Simulation summary

| Formula | Symmetry | Theory | Remark | Energy relative to the P21/m structure [meV/atom] |
|---|---|---|---|---|
| KHCl2 | I4/mcm | PET-OMAD-S (machine-learned potential) | doubtful: it includes the strain energy of another functional's geometry | -43.56 |